Calculated properties

[Boltzmann equation in r2SCAN] Zn2GeSiP4 in I-4: relative coherence contribution to the lattice thermal conductivity at room temperature (BTE, r2SCAN) = 0.29 %, ratio of maximum to minimum directional lattice thermal conductivity at room temperature from the Boltzmann transport equation with the r2SCAN functional = 1.03, lowest principal lattice thermal conductivity at room temperature from the phonon Boltzmann equation with r2SCAN force constants = 30.01 W/(m·K), mean fractional phonon linewidth at room temperature from r²SCAN Boltzmann transport calculations = 0.75 %, average lattice thermal conductivity at room temperature (r2SCAN) = 30.7 W/(m·K)
[Boltzmann equation in r2SCAN+rVV10] Sn3Se4 in R-3m, No. 166: relative coherence contribution to the lattice thermal conductivity at room temperature (BTE, r2SCAN) = 6.28 %, mean fractional phonon linewidth at room temperature from r²SCAN Boltzmann transport calculations = 2.33 %
[Boltzmann equation in r2SCAN] Ga2Sn2Se5 in Pna21: relative coherence contribution to the lattice thermal conductivity at room temperature (BTE, r2SCAN) = 14.12 %, maximum-to-minimum directional phonon thermal conductivity ratio at room temperature from the r²SCAN functional = 1.21, r2SCAN phonon thermal conductivity κ_ph in the direction of poorest heat conduction at room temperature = 0.93 W/(m·K), mean relative phonon linewidth at room temperature (r2SCAN) = 2.1 %, isotropic average of the lattice thermal conductivity tensor at room temperature (Boltzmann transport, r2SCAN meta-GGA) = 1.01 W/(m·K)
[Boltzmann equation in r2SCAN+rVV10] CuAlTeS in Cc, No. 9: relative coherence contribution to the lattice thermal conductivity at room temperature (BTE, r2SCAN) = 1.02 %, ratio of maximum to minimum directional lattice thermal conductivity at room temperature from the Boltzmann transport equation with the r2SCAN functional = 1.28, lowest principal lattice thermal conductivity at room temperature from the phonon Boltzmann equation with r2SCAN force constants = 6.75 W/(m·K), mean fractional phonon linewidth at room temperature from r²SCAN Boltzmann transport calculations = 2.03 %, isotropic average of the lattice thermal conductivity tensor at room temperature (Boltzmann transport, r2SCAN meta-GGA) = 7.59 W/(m·K)
[Boltzmann equation in r2SCAN] PdGeS in Pca2_1, No. 29: relative coherence contribution to the lattice thermal conductivity at room temperature (BTE, r2SCAN) = 0.41 %, ratio of maximum to minimum directional lattice thermal conductivity at room temperature from the Boltzmann transport equation with the r2SCAN functional = 1.32, lowest principal lattice thermal conductivity at room temperature from the phonon Boltzmann equation with r2SCAN force constants = 14.74 W/(m·K), mean fractional phonon linewidth at room temperature from r²SCAN Boltzmann transport calculations = 0.43 %, average lattice thermal conductivity at room temperature (r2SCAN) = 17.37 W/(m·K)
[Boltzmann equation in r2SCAN+rVV10] Ga4SnSb2Se in I-42m, No. 121: relative coherence contribution to the lattice thermal conductivity at room temperature (BTE, r2SCAN) = 0.88 %, ratio of maximum to minimum directional lattice thermal conductivity at room temperature from the Boltzmann transport equation with the r2SCAN functional = 1.21, lowest principal lattice thermal conductivity at room temperature from the phonon Boltzmann equation with r2SCAN force constants = 9.62 W/(m·K), mean fractional phonon linewidth at room temperature from r²SCAN Boltzmann transport calculations = 0.77 %, isotropic average of the lattice thermal conductivity tensor at room temperature (Boltzmann transport, r2SCAN meta-GGA) = 10.98 W/(m·K)
[Boltzmann equation in r2SCAN+rVV10] RbLaCdTe3 in Cmcm, No. 63: relative coherence contribution to the lattice thermal conductivity at room temperature (BTE, r2SCAN) = 10.13 %, ratio of maximum to minimum directional lattice thermal conductivity at room temperature from the Boltzmann transport equation with the r2SCAN functional = 4.18, lowest principal lattice thermal conductivity at room temperature from the phonon Boltzmann equation with r2SCAN force constants = 0.33 W/(m·K), mean fractional phonon linewidth at room temperature from r²SCAN Boltzmann transport calculations = 2.84 %, average lattice thermal conductivity at room temperature (r2SCAN+rVV10) = 0.821 W/(m·K)
[Boltzmann equation in r2SCAN] orthorhombic CaZrO3 in Pnma, No. 62: relative coherence contribution to the lattice thermal conductivity at room temperature (BTE, r2SCAN) = 15.44 %, ratio of maximum to minimum directional lattice thermal conductivity at room temperature from the Boltzmann transport equation with the r2SCAN functional = 1.17, r2SCAN phonon thermal conductivity κ_ph in the direction of poorest heat conduction at room temperature = 3.96 W/(m·K), mean fractional phonon linewidth at room temperature from r²SCAN Boltzmann transport calculations = 2.85 %, isotropic average of the lattice thermal conductivity tensor at room temperature (Boltzmann transport, r2SCAN meta-GGA) = 4.34 W/(m·K); vs lab value: thermal conductivity 4.6 W/(m K) (commercial dielectric ceramic grade)
[Boltzmann equation in r2SCAN+rVV10] Cd2SeS in R3m, No. 160: relative coherence contribution to the lattice thermal conductivity at room temperature (BTE, r2SCAN) = 1.00 %, ratio of maximum to minimum directional lattice thermal conductivity at room temperature from the Boltzmann transport equation with the r2SCAN functional = 1.01, lowest principal lattice thermal conductivity at room temperature from the phonon Boltzmann equation with r2SCAN force constants = 5.94 W/(m·K), mean fractional phonon linewidth at room temperature from r²SCAN Boltzmann transport calculations = 1.90 %, isotropic average of the lattice thermal conductivity tensor at room temperature (Boltzmann transport, r2SCAN meta-GGA) = 5.96 W/(m·K)
[Boltzmann equation in r2SCAN] Mn5PdS8 in F-43m, No. 216: relative coherence contribution to the lattice thermal conductivity at room temperature (BTE, r2SCAN) = 7.30 %, mean fractional phonon linewidth at room temperature from r²SCAN Boltzmann transport calculations = 2.20 %
[Boltzmann equation in r2SCAN+rVV10] CuInSiS4 in I-4, No. 82: relative coherence contribution to the lattice thermal conductivity at room temperature (BTE, r2SCAN) = 1.12 %, ratio of maximum to minimum directional lattice thermal conductivity at room temperature from the Boltzmann transport equation with the r2SCAN functional = 1.42, lowest principal lattice thermal conductivity at room temperature from the phonon Boltzmann equation with r2SCAN force constants = 6.89 W/(m·K), mean fractional phonon linewidth at room temperature from r²SCAN Boltzmann transport calculations = 2.58 %, isotropic average of the lattice thermal conductivity tensor at room temperature (Boltzmann transport, r2SCAN meta-GGA) = 7.85 W/(m·K)
[Boltzmann equation in r2SCAN+rVV10] Ge3Te4 in R-3m, No. 166: relative coherence contribution to the lattice thermal conductivity at room temperature (BTE, r2SCAN) = 9.00 %, mean fractional phonon linewidth ⟨Γ/ω⟩ at room temperature from vdW-corrected r²SCAN = 2.6 %
[Boltzmann equation in r2SCAN] Sr6MgSn(BO3)6 in R-3, No. 148: relative coherence contribution to the lattice thermal conductivity at room temperature (BTE, r2SCAN) = 18.86 %, ratio of maximum to minimum directional lattice thermal conductivity at room temperature from the Boltzmann transport equation with the r2SCAN functional = 1.34, r2SCAN phonon thermal conductivity κ_ph in the direction of poorest heat conduction at room temperature = 1.98 W/(m·K), mean fractional phonon linewidth at room temperature from r²SCAN Boltzmann transport calculations = 2.56 %, isotropic average of the lattice thermal conductivity tensor at room temperature (Boltzmann transport, r2SCAN meta-GGA) = 2.21 W/(m·K)
[Boltzmann equation in r2SCAN] Sr9Sn3N2 in P-3m1: relative coherence contribution to the lattice thermal conductivity at room temperature (BTE, r2SCAN) = 16.03 %, mean fractional phonon linewidth at room temperature from r²SCAN Boltzmann transport calculations = 3.71 %
[Boltzmann equation in r2SCAN+rVV10] Cu2CdGeTeS3 in Cm, No. 8: relative coherence contribution to the lattice thermal conductivity at room temperature (BTE, r2SCAN) = 2.47 %, ratio of maximum to minimum directional lattice thermal conductivity at room temperature from the Boltzmann transport equation with the r2SCAN functional = 1.24, lowest principal lattice thermal conductivity at room temperature from the phonon Boltzmann equation with r2SCAN force constants = 3.17 W/(m·K), mean fractional phonon linewidth at room temperature from r²SCAN Boltzmann transport calculations = 2.41 %, isotropic average of the lattice thermal conductivity tensor at room temperature (Boltzmann transport, r2SCAN meta-GGA) = 3.59 W/(m·K)
[Boltzmann equation in r2SCAN] Cu2BeGeTe4 in I-4, No. 82: relative coherence contribution to the lattice thermal conductivity at room temperature (BTE, r2SCAN) = 0.50 %, ratio of maximum to minimum directional lattice thermal conductivity at room temperature from the Boltzmann transport equation with the r2SCAN functional = 1.10, lowest principal lattice thermal conductivity at room temperature from the phonon Boltzmann equation with r2SCAN force constants = 10.84 W/(m·K), mean fractional phonon linewidth at room temperature from r²SCAN Boltzmann transport calculations = 1.06 %, average lattice thermal conductivity at room temperature (r2SCAN) = 11.55 W/(m·K)